Computed values

crystal  space group  system  theory  near-Fermi-level density of states (DOS, window half-width ≈ 0.4 eV) [states/eV per atom]
cubic Al1 Ge1 Li1  F$\bar{4}$3m  -  DFT-PBEsol  0.043
SnReS4  P-6m2  Sb substituting for S (next to 3 Re), 1 in 16  PBE+D3(BJ)  0.344
BaPd2PAs  P4mm  -  optB86b-vdW  0.380
trigonal Ge2 Sn1  P3m1  neutral Ge monovacancy (V$_\text{Ge}$) (next to 1 Ge and 3 Sn), cell size N$_{atoms}$ = 24  DFT-PBE  0.260